DFT results

We ran DFT-r2SCAN on GaSe2 in P1 and found that its powder SHG coefficient is 146 pm/V, its largest nonlinear optical coefficient d with fundamental and second harmonic polarised in the same direction is 328 pm/V and its Miller's ratio is 0.336 pm/V.
We ran DFT-r2SCAN on InGeF₇ in P2₁, no. 4 and found that its powder SHG coefficient is 0.07 pm/V, its largest nonlinear optical coefficient d with fundamental and second harmonic polarised in the same direction is 0.13 pm/V and its Miller's ratio is 0.033 pm/V.